DFT results

Within r2SCAN+U shifted to the HSE06 gap, SnSc₂NiO₆ [R3] is found to have a photon energy at which the direct absorption coefficient reaches 1 μm⁻¹ of 5.19 eV, a calculated absorption onset relative to the band gap of 0.36 eV, a photon energy at which the direct absorption coefficient reaches 10 μm⁻¹ of 5.60 eV, a coefficient of direct absorption for 589 nm light of 0.00 per μm and a theoretical maximum power conversion efficiency of a 0.5 μm thick solar cell from direct absorption of 0.0 %.
C₁₈H₁₅IO [P2₁] was studied in r2SCAN+rVV10, where its cell volume per atom equals 10.1 Å³ per atom.
Within DFT-r2SCAN, ZnSr₂BaO₄ [Cmcm] is found to have a shear modulus of 47.6 GPa, a Young's modulus (Y) of 121 GPa, a Poisson's coefficient ν of 0.28, a ρ of 5.48 g/cm³, a bulk modulus of elasticity of 90.0 GPa and a universal anisotropy factor A_U of 0.14.
Zn₆CuIr₅ [Cmmm] was studied in DFT-r2SCAN, where its formation energy per atom equals -0.20 eV per atom.
La₆GeSb₂Se₃ [C2/m] was studied in r2SCAN+rVV10, where its density of states at the Fermi level with spin-orbit coupling equals 0.35 per eV per atom.
Within DFT-r2SCAN, CrMg₂Y₃S₈ [R-3m] is found to have a m*_DOS (electrons) of 0.99 m_e, a CB effective density of states at 300 K of 2.5e+19 cm⁻³, a gap to the next-higher conduction band in the same spin channel of 0.30 eV, a m_h of 1.6 m_e, a density-of-states mass m_d* for holes of 2.4 m_e and a N_v at 300 K of 9.4e+19 cm⁻³.
AuCuYCa [Amm2] was studied in DFT-r2SCAN, where its average QTAIM charge of Ca equals 1.35 e, its average QTAIM charge of Y equals 1.59 e, its average QTAIM charge of Cu equals -1.19 e and its average QTAIM charge of Au equals -1.75 e.
Within r2SCAN+SOC, KFr₃Cl₄ [Cmmm] is found to have a spin-orbit splitting energy Δ_0 of the valence band of 0.58 eV, a valence-band spin-splitting energy of 0.00 meV, a valence-band spin-splitting constant of 0.00 eV Å, a conduction band spin-splitting energy of 0.00 meV and a conduction band spin splitting parameter α_c of 0.00 eV Å.
Cu6ZnO8 [Fm-3m] was studied in DFT-r2SCAN, where its Cu 3d contribution to N(E_F) in states per eV per Cu atom equals 0.21, its Zn 3d contribution to N(E_F) in states per eV per Zn atom equals 0.021 and its O 2p contribution to N(E_F) in states per eV per O atom equals 0.19.
Within DFT-r2SCAN, RbH₃FPO₄ [Pna2₁] is found to have a V_zz(F) of 15.8 ×10²¹ V/m² and an EFG asymmetry parameter η at the F site of 0.04.
Within DFT-r2SCAN, VTa₃B₈ [P6/mmm] is found to have a nearest-neighbour B–B distance of 1.77 Å, a nearest-neighbour bond length d(V–B) of 2.31 Å and a nearest-neighbour bond length d(Ta–B) of 2.42 Å.
Within DFT-r2SCAN, AlPd₈ [I4/mmm] is found to have a bulk modulus B of 185 GPa.
P₂NHF₄ [P2₁/c] was studied in r2SCAN+rVV10, where its mean atoms-in-molecules (AIM) basin volume for P equals 14.6 Å³, its mean atoms-in-molecules (AIM) basin volume for N equals 15.4 Å³, its mean atoms-in-molecules (AIM) basin volume for H equals 3.1 Å³ and its mean atoms-in-molecules (AIM) basin volume for F equals 15.5 Å³.
Within r2SCAN+rVV10, AgBa₄Te₃ [Pmmm] is found to have a V_zz(Ag) of -6.38 ×10²¹ V/m² and an EFG asymmetry parameter η at the Ag site of 0.09.
YAl6 [P4/nbm] was studied in DFT-r2SCAN, where its Y 4d contribution to N(E_F) in states per eV per Y atom equals 0.32 and its Al 3p contribution to N(E_F) in states per eV per Al atom equals 0.13.
Within DFT-r2SCAN, Al₄IrRhLa₂ [Amm2] is found to have a reflectivity (450 nm) of 48 %, a reflectivity (550 nm) of 52 %, a reflectivity (633 nm) of 54 % and a reflectivity (650 nm) of 55 %.
Within DFT-HSE06, LaCmV₂O₈ [I-4m2] is found to have a calculated energy band gap of 4.23 eV.
Within DFT-r2SCAN, Mo2Ni5Ir2 [P-1] is found to have a density of states at the Fermi level with spin-orbit coupling of 0.86 per eV per atom.
Within DFT-r2SCAN, Rb₃HoB₂O₆ [P-3m1] (remark: 4f levels left out) is found to have a calculated energy band gap of 3.30 eV.
Within DFT-r2SCAN, Ga₂RuLa₅ [Pbam] is found to have an interband imaginary permittivity ε″ at 0.5 eV of 73, an interband imaginary permittivity ε″ at 0.75 eV of 56, an interband imaginary permittivity ε″ at 1 eV of 36, an interband imaginary permittivity ε″ at 1.25 eV of 29, an interband imaginary permittivity ε″ at 1.5 eV of 24 and an interband imaginary permittivity ε″ at 2 eV of 22.
GaRh₅Sc₆ [Immm] was studied in DFT-r2SCAN, where its DOS at E_F equals 0.46 per eV per atom.
Within r2SCAN+rVV10, Cs5CuP2 [P63/mmc] is found to have a number of electrons in occupied 5p states per Cs atom of 5.9, a barycentre of the filled part of the Cs 5p band referenced to the valence band edge E_v of -10.31 eV, a number of electrons in occupied 3d states per Cu atom of 9.8, a barycentre of the filled part of the Cu 3d band referenced to the valence band edge E_v of -2.27 eV, a number of electrons in occupied 3p states per P atom of 4.7 and a barycentre of the filled part of the P 3p band referenced to the valence band edge E_v of -1.19 eV.
GaRhSr₂ [R3m] was studied in r2SCAN+rVV10, where its interband imaginary permittivity ε″ at 0.5 eV equals 76, its interband imaginary permittivity ε″ at 0.75 eV equals 23, its interband imaginary permittivity ε″ at 1 eV equals 12, its interband imaginary permittivity ε″ at 1.25 eV equals 9.2, its interband imaginary permittivity ε″ at 1.5 eV equals 12 and its interband imaginary permittivity ε″ at 2 eV equals 10.
Within DFT-r2SCAN, GaIn₄Rh₅ [P4/mmm] is found to have a nearest-neighbour bond length d(Rh–Ga) of 2.62 Å and a nearest-neighbour bond length d(Rh–In) of 2.75 Å.
CaSn2GeTe4 [P2/m] was studied in r2SCAN+rVV10, where its number of electrons in occupied 5s states per Sn atom equals 1.9, its barycentre of the filled part of the Sn 5s band referenced to the valence band edge E_v equals -6.29 eV, its number of electrons in occupied 5p states per Sn atom equals 1.9, its number of electrons in occupied 4s states per Ge atom equals 1.9, its barycentre of the filled part of the Ge 4s band referenced to the valence band edge E_v equals -7.73 eV and its number of electrons in occupied 4p states per Ge atom equals 2.1.
Within DFT-r2SCAN, CaTiF6 [Fm-3m] is found to have a mean atoms-in-molecules (AIM) basin volume for Ca of 12.0 Å³, a mean atoms-in-molecules (AIM) basin volume for Ti of 6.4 Å³ and a mean atoms-in-molecules (AIM) basin volume for F of 16.9 Å³.
Ni₃Mo₂O₁₁Se [P-1] was studied in r2SCAN+U, where its net magnetization equals 0.35 T.
Within DFT-r2SCAN, Ir₂Lu₅ [C2/c] is found to have a Lu 5d contribution to N(E_F) in states per eV per Lu atom of 0.80, a Lu 4f contribution to N(E_F) in states per eV per Lu atom of 0.003 and an Ir 5d contribution to N(E_F) in states per eV per Ir atom of 0.16.
Within r2SCAN+SOC, TcNaF₆ [R-3] is found to have a magnetocrystalline anisotropy constant of -8.11 MJ/m³, an E_MAE of -6.0 meV per magnetic atom and a net spin magnetization of 0.20 T.
C₁₇H₁₅N₃O₄S [P-1] was studied in r2SCAN+rVV10 shifted to the HSE06 gap, where its photon energy at which the direct absorption coefficient reaches 1 μm⁻¹ equals 2.97 eV, its calculated absorption onset relative to the band gap equals 0.04 eV, its photon energy at which the direct absorption coefficient reaches 10 μm⁻¹ equals 3.13 eV, its coefficient of direct absorption for 589 nm light equals 0.00 per μm and its theoretical maximum power conversion efficiency of a 0.5 μm thick solar cell from direct absorption equals 4.8 %.
Within DFT-r2SCAN, Ca4InGa2 [R-3m] is found to have a magnitude of e²qQ/h at the Ga site of 0.997 MHz and a highest-frequency Ga NQR line of 0.498 MHz.
Within r2SCAN+rVV10, In₂AgCsBr₈ [P-3] is found to have a m*_DOS (electrons) of 0.37 m_e, a CB effective density of states at 300 K of 5.6e+18 cm⁻³, a CB1–CB2 separation of 0.74 eV, a m_h of 5.8 m_e, a density-of-states mass m_d* for holes of 11 m_e and a N_v at 300 K of 9.4e+20 cm⁻³.